According to PBEsol, cubic Mn₂CoPb (F4̄3m, No. 216) has a mean atomic volume of 14.3 A^3/atom.
According to PET-MAD-S 1.6+D3(BJ) (machine-learned potential), WMoAs2Br2 (P3m1) (remark: without LO-TO splitting) has a top zone-centre optical mode of 320 cm-1.
According to HSE06, tetragonal Ga₂Se₂Te (I4₁md, No. 109) (+1% biaxial strain in the (100) plane, other dimensions held) has a theoretical E_gap of 2.58 eV.
According to r²SCAN, Pd2Au5AgHg (P-1) (P-1 order with 0% unlike pairs) has a mean atomic volume of 17.3 A^3/atom.